Simulation summary

WC predicts that Nb substituting for Hf in HfTiN2 (P4/mmm) (1 in 8) has a DOS within ~0.4 eV of E_F of 0.385 states/eV per atom. DFT-LDA gives monoclinic TiGeSi (P2) a DOS within ~0.4 eV of E_F of 0.381 states/eV per atom.